DFT results

We ran SCAN on a neutral Ge-on-Si antisite (next to 1 C) in Si3CGe2 (P3m1) (24-atom cell, from the pure elements) (remark: doubtful: it includes the strain energy of another functional's geometry) and found that its formation energy is 0.50 eV.
When a neutral Cu interstitial in SnSi4C5 (Cm) (30-atom cell, from the pure elements) is calculated with r2SCAN (remark: doubtful: it includes the strain energy of another functional's geometry), the formation energy is 5.26 eV.
We ran PET-OMat-S (machine-learned potential) on H_{i}× in AlGaN2 (aluminum gallium nitride) (P3m1, no. 156) (36-site supercell, all Δμ = 0 relative to the elemental phases) and found that its formation energy is 1.90 eV.
When V_{N}× in HfZrN2 (hafnium zirconium nitride) (P-6m2, no. 187) (36-site supercell, all Δμ = 0 relative to the elemental phases) is calculated with PET-OMAD-S (machine-learned potential), the formation energy is 3.35 eV.
We ran PBE on V_{Zr}× in AlB2-type ZrB2 (P6/mmm, no. 191) (supercell of 24 atoms, under zirconium-rich conditions) and found that its formation energy is 5.83 eV.
When Pd_{Ti}× in TiPdSi2 (titanium palladium silicide) (Pmn2_1, no. 31) (32-site supercell, all Δμ = 0 relative to the elemental phases) is calculated with PBEsol, the formation energy is 1.27 eV.
We ran PET-OMAD-S (machine-learned potential) on Al_{Ga}× in In2GaAlO6 (indium gallium aluminum oxide) (R3, no. 146) (40-site supercell, all Δμ = 0 relative to the elemental phases) and found that its formation energy is -2.66 eV.
We ran r2SCAN on a neutral Re-on-Ta antisite in TaRe (Cmmm) (32-atom cell, Re-rich) and found that its formation energy is 0.23 eV.
We ran PBE+D3(BJ) on Sn_{Te}× (next to 3 Cd) in CdSnGe2Te2 (R3m, no. 160) (24-site supercell, all Δμ = 0 relative to the elemental phases) and found that its formation energy is 0.88 eV.
When W_{Ti}× (site 1 of 2) in Ti2TaWN2 (titanium tantalum tungsten nitride) (P4mm, no. 99) (24-site supercell, all Δμ = 0 relative to the elemental phases) is calculated with PET-OMAD-S (machine-learned potential), the formation energy is 0.29 eV.
We ran PBEsol on Sc_{Ta}× in ScTaO4 (scandium tantalum oxide) (Cmmm, no. 65) (-1.6% biaxial strain in the (001) plane ({001} in the parent tetragonal cell), 24-atom supercell, referenced to the pure elements) and found that its formation energy is 3.35 eV.
We ran PBEsol on Li_{i}× in LiH (lithium hydride) (R-3m, no. 166) (in-plane strain: -2.4% biaxial, plane: (111), cell size: 54 atoms, μ_H at the H-rich limit) and found that its formation energy is 3.75 eV.
We ran PET-OMat-S (machine-learned potential) on a neutral H interstitial in Cr (Im-3m) (32-atom cell, from the pure elements) and found that its formation energy is 0.55 eV.
When V_{Ir}× (site 2 of 2) in TiRuIr2O8 (titanium ruthenium iridium oxide) (Cmm2, no. 35) (24-site supercell, all Δμ = 0 relative to the elemental phases) is calculated with PBE, the formation energy is 2.55 eV.
When V_{O}× (4-fold site) in M'-type YTaO4 (24-site supercell, all Δμ = 0 relative to the elemental phases) is calculated with PBEsol, the formation energy is 6.06 eV.
When V_{La}× (20-fold site) in intermetallic LaIr3 (C2/m, no. 12) (supercell of 36 atoms, under iridium-rich conditions) is calculated with PBEsol, the formation energy is 2.88 eV.
When V_{Ni}× in CoNi2S4 (cobalt nickel sulfide) (I4_1/amd, no. 141) (28-site supercell, all Δμ = 0 relative to the elemental phases) is calculated with PBE, the formation energy is 2.13 eV.
When Ti_{Sn}× in TiSnS3Se (P3m1, no. 156) (24-site supercell, all Δμ = 0 relative to the elemental phases) is calculated with PBE+D3(BJ), the formation energy is -2.14 eV.
We ran r2SCAN on Hf_{Nb}× in HfTaNbC3 (hafnium tantalum niobium carbide) (P3m1, no. 156) (24-site supercell, all Δμ = 0 relative to the elemental phases) and found that its formation energy is -1.02 eV.
When Zr_{Hf}× in Hf2ZrC3 (hafnium zirconium carbide) (P-3m1, no. 164) (24-site supercell, all Δμ = 0 relative to the elemental phases) is calculated with PBEsol, the formation energy is 0.21 eV.
We ran PET-OMat-S (machine-learned potential) on a neutral Hf-on-Nb antisite in Hf3Nb2Ga3 (P63/mcm) (32-atom cell, from the pure elements) and found that its formation energy is 0.00 eV.
When V_{Mg}× in MgZnO2 (magnesium zinc oxide) (C2/m, no. 12) (48-site supercell, all Δμ = 0 relative to the elemental phases) is calculated with PET-OMat-S (machine-learned potential), the formation energy is 6.77 eV.
We ran rSCAN on a neutral Ca vacancy in Ca3PCl3 (Pm-3m) (28-atom cell, from the pure elements) (remark: doubtful: it includes the strain energy of another functional's geometry) and found that its formation energy is 5.77 eV.
When Te_{Pt}× in 1T-PtTe2 (supercell of 27 atoms, under tellurium-rich conditions) is calculated with PBE (remark: doubtful: it includes the strain energy of another functional's geometry), the formation energy is 1.18 eV.